Calculated properties

| formula | symmetry | theory | remark | ΔE_mix vs. I-42d GeSe2 and I-42d GeS2 [meV per atom] |
|---|---|---|---|---|
| monoclinic ordered GeSe0.5S1.5 | C2 | PW91 | doubtful: it includes the strain energy of another functional's geometry | 2.147 |